First-principles data

HSE06 run on nitrided SiO2 on Si(110), Si atom (bonded to 3 O at 1.61 to 1.64 Å and 1 Si at 2.39 Å; 1.5 Å into the amorphous SiO2 from the interface) in a stack (remark: one small model of the interface) finished: silicon partial atomic charge (IAO scheme, ground state) = 1.49 e